Simulation summary

Formula	Symmetry	Method	Result
Cd3(C4O4)2(OH)2	#12	r²SCAN+rVV10	O 2p electron count per atom (filled states) 4.9; occupied O 2p band centre relative to the VBM -4.53 eV
Ni5GaAs2	#71	r²SCAN	average volume of nickel atoms by Bader partitioning 11.2 Å³; average volume of gallium atoms by Bader partitioning 13.0 Å³; average volume of arsenic atoms by Bader partitioning 15.9 Å³
BaGa2Al2	I4/mmm	r²SCAN	elastic constant C11 82.1 GPa; elastic constant C12 30.1 GPa; elastic constant C13 40.7 GPa; elastic constant C33 96.2 GPa; elastic constant C44 38.4 GPa; elastic constant C66 35.4 GPa
AgC2N2H4S	#2	r²SCAN+SOC	r²SCAN bandgap including SOC 3.42 eV